First-principles data

With ωB97M-V/SMD//B3LYP-D4 with no outer waters, we obtain for the dication [Hg(C6H5N3)(H2O)5]²⁺ in water (distorted octahedral, singlet, ligand bound by 1 ring N, protonated at ring N; ligand, in any protonation state: benzotriazole) a Wiberg bond order from Hg to the ligand's ring N of 0.29, a lowest Wiberg bond order from Hg to water of 0.07 and a highest Wiberg bond order from Hg to water of 0.17.